First-principles data

1. low-density non-crystalline InGaZnO4 (mass density 5.53 g/cm³), In atom (bonded to 5 O; 3.29 Å from the defect) at an O vacancy (charge +2; the missing O was bonded to 2 Ga and 3 Zn; nearest metals Zn at 2.1 Å, Ga at 2.2 Å, Zn at 2.4 Å, Zn at 2.4 Å and Ga at 2.8 Å): HSE06 on r2SCAN geometries (remark: such values missed their lab check, which had only other elements; a learned potential made the glass; includes a lasting rearrangement of the glass) ¹¹⁵In nuclear quadrupole coupling constant (C_Q) 193 MHz